Q: What does r2SCAN+rVV10 give for a neutral oxygen vacancy (VO) in MgGeTeO₆ [P4₂nm, #102] (oxygen chemical potential at its upper limit)?
A: The defect formation enthalpy ΔHf is 3.00 eV.

Task: estimate the HSE result for a neutral oxygen vacancy (VO) in magnesium metagermanate ilmenite (oxygen chemical potential at its upper limit).
Answer: defect formation enthalpy ΔHf 5.25 eV

Q: What does r²SCAN give for a neutral selenium vacancy (VSe) in CaSnSe₂ [R3̄m, #166] (selenium chemical potential at its upper limit)?
A: The defect formation enthalpy ΔHf is 3.22 eV.

Task: estimate the r2SCAN+rVV10 result for a neutral lanthanum vacancy (VLa) in La₃AlTe₆ [Cmc2₁, #36] (lanthanum chemical potential at its upper limit).
Answer: defect formation enthalpy ΔHf 6.44 eV

Task: estimate the r2SCAN+rVV10 result for a neutral Pb vacancy in Pb2Se5 [P1] (Pb-rich).
Answer: defect formation enthalpy ΔHf 1.69 eV

Task: estimate the r²SCAN result for a neutral O vacancy in Hf2TiO6 [Pbcn] (O-rich).
Answer: defect formation enthalpy ΔHf 6.28 eV

Task: estimate the r²SCAN result for a neutral nickel vacancy (VNi) in TmNiSi₂ [Cmcm, #63] (nickel chemical potential at its upper limit).
Answer: defect formation enthalpy ΔHf 2.11 eV

Task: estimate the r2SCAN+rVV10 result for a neutral Te vacancy in ZnGaSbTe [R3m] (Te-rich).
Answer: defect formation enthalpy ΔHf 3.29 eV

Q: What does r²SCAN give for a neutral oxygen vacancy (VO) in InWO₄ [Cmmm, #65] (oxygen chemical potential at its upper limit)?
A: The defect formation enthalpy ΔHf is 4.72 eV.

Q: What does r2SCAN+rVV10 give for a neutral Te vacancy in chalcopyrite LiInTe2 [I-42d] (Te-rich)?
A: The defect formation enthalpy ΔHf is 2.17 eV.

Q: What does r²SCAN give for a neutral oxygen vacancy (VO) in Ba₃TaNbO₇ [I4mm, #107] (oxygen chemical potential at its upper limit)?
A: The defect formation enthalpy ΔHf is 6.15 eV.

Q: What does r2SCAN+U give for a neutral molybdenum vacancy (VMo) in YMoO₃ [Pnma, #62] (molybdenum chemical potential at its upper limit)?
A: The defect formation enthalpy ΔHf is 2.72 eV.

Task: estimate the r2SCAN+rVV10 result for a neutral selenium vacancy (VSe) in zinc-blende cadmium selenide (selenium chemical potential at its upper limit).
Answer: defect formation enthalpy ΔHf 3.00 eV

Task: estimate the r²SCAN result for a neutral magnesium vacancy (VMg) in double perovskite La₂MgGeO₆ (magnesium chemical potential at its upper limit).
Answer: defect formation enthalpy ΔHf 8.99 eV

Q: What does r²SCAN give for a neutral bromine vacancy (VBr) in Cd₂AsBr [I4̄2d, #122] (bromine chemical potential at its upper limit)?
A: The defect formation enthalpy ΔHf is 2.56 eV.

Q: What does r²SCAN give for a neutral N vacancy in CaZr3N4 [Pm-3m] (N-rich)?
A: The defect formation enthalpy ΔHf is 3.78 eV.

Q: What does r²SCAN give for a neutral sulfur vacancy (VS) in Rb₂Pd₃S₄ [Fddd, #70] (sulfur chemical potential at its upper limit)?
A: The defect formation enthalpy ΔHf is 2.16 eV.

Task: estimate the r²SCAN result for a neutral Al vacancy in AlZr3N2 [P63/mmc] (Al-rich).
Answer: defect formation enthalpy ΔHf 3.31 eV

Task: estimate the r²SCAN result for a neutral nitrogen vacancy (VN) in ordered Ga₀.₅Al₀.₅N [P3m1, #156] (nitrogen chemical potential at its upper limit).
Answer: defect formation enthalpy ΔHf 4.95 eV

Task: estimate the r2SCAN+rVV10 result for a neutral Ga vacancy in Au2InGa [P21/m] (Ga-rich).
Answer: defect formation enthalpy ΔHf 1.00 eV

Task: estimate the r2SCAN+U result for a neutral O vacancy in YTiNbO6 [P21/c] (O-rich).
Answer: defect formation enthalpy ΔHf 5.90 eV

Task: estimate the r2SCAN+rVV10 result for a neutral magnesium vacancy (VMg) in ordered MgSe₀.₅S₀.₅ [R3̄m, #166] (magnesium chemical potential at its upper limit).
Answer: defect formation enthalpy ΔHf 4.93 eV

Q: What does r²SCAN give for a neutral iridium vacancy (VIr) in Nd₅Ir₃ [P4/ncc, #130] (iridium chemical potential at its upper limit)?
A: The defect formation enthalpy ΔHf is 1.81 eV.

Q: What does r²SCAN give for a neutral nitrogen vacancy (VN) in Zr₃TaN₄ [P6̄m2, #187] (nitrogen chemical potential at its upper limit)?
A: The defect formation enthalpy ΔHf is 2.09 eV.

Task: estimate the r²SCAN result for a neutral O vacancy in CaHf(PO4)2 [C2/m] (O-rich).
Answer: defect formation enthalpy ΔHf 4.38 eV

Q: What does r²SCAN give for a neutral N vacancy in Ti4N3 [Pm-3m] (N-rich)?
A: The defect formation enthalpy ΔHf is 3.16 eV.

Task: estimate the r2SCAN+rVV10 result for a neutral cadmium vacancy (VCd) in wurtz-stannite AgCd₂GaS₄ (cadmium chemical potential at its upper limit).
Answer: defect formation enthalpy ΔHf 3.82 eV

Task: estimate the r2SCAN+rVV10 result for a neutral Se vacancy in Cd3In2Se6 [R3] (Se-rich).
Answer: defect formation enthalpy ΔHf 1.69 eV

Task: estimate the r²SCAN result for a neutral barium vacancy (VBa) in ordered Ba₀.₂₅Sr₀.₇₅Ag [Pm, #6] (barium chemical potential at its upper limit).
Answer: defect formation enthalpy ΔHf 1.88 eV

Task: estimate the r²SCAN result for a neutral N vacancy in Sc3CuN [Imma] (N-rich).
Answer: defect formation enthalpy ΔHf 4.43 eV

Q: What does GGA-PBEsol give for a neutral indium vacancy (VIn) in CeAu₂In [Fm3̄m, #225] (indium chemical potential at its upper limit)?
A: The defect formation enthalpy ΔHf is 2.07 eV.

Task: estimate the r²SCAN result for a neutral gallium vacancy (VGa) in NaAu₆Ga₄ [P6̄m2, #187] (gallium chemical potential at its upper limit).
Answer: defect formation enthalpy ΔHf 0.46 eV